First-principles data

* MnFePtNi5 (Amm2), on the lattice of MnFeCoNi5: LDA DOS within ~0.2 eV of E_F 0.898 states/eV per atom, spin polarisation of the electronic states near the Fermi level -11.81 %, highest spin magnetic moment among all atomic sites 3.036 μB
* orthorhombic Co4NbB2 (#65), spin-paired calculation: PBEsol DOS within ~0.2 eV of E_F 1.256 states/eV per atom, total energy with respect to the ferromagnetically initialised solution 11.07 meV per Co atom
* tetragonal SnFe7 (#139): PBEsol DOS within ~0.2 eV of E_F 0.874 states/eV per atom, spin polarisation of the electronic states near the Fermi level -6.64 %, Hill shear modulus 78.50 GPa, polycrystalline Young's modulus (Hill) 205.5 GPa, single-crystal elastic constant C11 316.6 GPa, single-crystal elastic constant C12 71.20 GPa
* trigonal Ti2NbO6 (#162): WC DOS within ~0.2 eV of E_F 0.714 states/eV per atom, highest spin magnetic moment among all atomic sites 0.000 μB
* WSn2S5Se (Cm): r2SCAN+rVV10 DOS within ~0.2 eV of E_F 0.215 states/eV per atom
* Mn2PdAuSb2 (P-4m2): PBEsol+SOC DOS within ~0.2 eV of E_F 0.235 states/eV per atom, highest spin magnetic moment among all atomic sites 4.049 μB, largest single-atom μ_orb (magnitude) 0.027 μB
* NbNi5 (C2/m): r2SCAN DOS within ~0.2 eV of E_F 0.789 states/eV per atom
* orthorhombic Co4Zr3Ti (#47): PBEsol DOS within ~0.2 eV of E_F 1.145 states/eV per atom
* tetragonal CuZn5 (#123): TM DOS within ~0.2 eV of E_F 0.315 states/eV per atom
* hexagonal IrZr6Sb2 (#189), under biaxial strain of +1.2% in the (0001) plane: PBEsol DOS within ~0.2 eV of E_F 0.709 states/eV per atom, E_strained − E_unstrained 4.175 meV/atom, half-trace of the in-plane stress tensor (compression negative) 2.750 GPa
* Cu2HgPbS3Se (Cm): PBEsol DOS within ~0.2 eV of E_F 0.285 states/eV per atom
* cubic RhMo3 (#223), under biaxial strain of -0.75% in the (110) plane: r2SCAN DOS within ~0.2 eV of E_F 1.214 states/eV per atom, E_strained − E_unstrained 2.380 meV/atom, half-trace of the in-plane stress tensor (compression negative) -3.127 GPa
* hexagonal BSe (#194): rev-vdW-DF2 DOS within ~0.2 eV of E_F 0.194 states/eV per atom, Fermi-surface average of v_F 10.25 10⁵ m/s, Hill shear modulus 82.26 GPa, polycrystalline Young's modulus (Hill) 194.4 GPa, relative energy E_rel (reference: R3m structure) 1133 meV/atom, isotropic Poisson ratio (VRH) 0.182
* 1T-ZrTe2, +1% strain applied along the [11-20] axis: rev-vdW-DF2 DOS within ~0.2 eV of E_F 0.327 states/eV per atom, Fermi-surface average of v_F 4.634 10⁵ m/s, E_strained − E_unstrained 0.529 meV/atom, uniaxial normal stress (compression negative) 0.645 GPa
* Ga4SSe5 (C2/m): HSE06 DOS within ~0.2 eV of E_F 0.043 states/eV per atom
* tetragonal Sn2NiPd (#99), +4.5% biaxial strain in (001), no Poisson relaxation: HSE06 DOS within ~0.2 eV of E_F 0.304 states/eV per atom, Fermi-surface average of v_F 7.805 10⁵ m/s